DFT results

We ran r²SCAN on a dilute P solute in Ti3W in Fm-3m (remark: it replaces W; with a chemical potential of -0.11 eV for the replaced atom) and found that its heat of solution from its element is -2.61 eV.